[PBE+D3(BJ)] hexagonal InGaSSe (P-6m2), +0.75% equibiaxial strain in (0001): lattice strain perpendicular to the (0001) planes = -0.544 %
[r2SCAN] trigonal CSi3 (P3m1), +0.5% equibiaxial strain in (0001): lattice strain perpendicular to the (0001) planes = -0.207 %
[PBEsol] hexagonal lanthanum(III) oxide, -3% equibiaxial strain in (0001): lattice strain perpendicular to the (0001) planes = 3.867 %
[PBE] trigonal MgZn2O3 (P3m1), -0.75% equibiaxial strain in (0001): lattice strain perpendicular to the (0001) planes = 0.544 %
[PBE] rhombohedral CdNiO2 (R-3m), +1.2% equibiaxial strain in (0001): lattice strain perpendicular to the (0001) planes = -1.314 %
[PBE+D3(BJ)] rhombohedral ordered Bi2S1.5Te1.5 (R3m), +0.5% equibiaxial strain in (0001): lattice strain perpendicular to the (0001) planes = -0.568 %
[PBEsol] Hg2AsI (R3m), +0.8% biaxial strain in the (0001) plane: lattice strain perpendicular to the (0001) planes = -0.463 %
[PBE] trigonal GaInAsSb (P3m1), +1.5% equibiaxial strain in (0001): lattice strain perpendicular to the (0001) planes = -0.722 %
[PBE] NiAs-type ferrous selenide, -1.5% equibiaxial strain in (0001): lattice strain perpendicular to the (0001) planes = 1.024 %
[PBEsol] LiVF3 (R-3), -1% biaxial strain in the (0001) plane: lattice strain perpendicular to the (0001) planes = 0.804 %
[PBE+D3(BJ)] rhombohedral Hf2ZrS6 (R-3), +1% equibiaxial strain in (0001): lattice strain perpendicular to the (0001) planes = -0.400 %
[PBEsol] trigonal InGa3Al2N6 (P3m1), -2.25% equibiaxial strain in (0001): lattice strain perpendicular to the (0001) planes = 1.194 %
[PBE] rhombohedral Bi2RuFeO6 (R3), -4.5% equibiaxial strain in (0001): lattice strain perpendicular to the (0001) planes = 7.286 %
[r2SCAN] trigonal Ga2AlPSb2 (P3m1), +0.75% equibiaxial strain in (0001): lattice strain perpendicular to the (0001) planes = -0.344 %
[PBEsol] WMoN2 (P-3m1), +3.6% biaxial strain in the (0001) plane: lattice strain perpendicular to the (0001) planes = -2.179 %
[r2SCAN] Mg2ZnO3 (P-6m2), +0.5% biaxial strain in the (0001) plane: lattice strain perpendicular to the (0001) planes = -0.393 %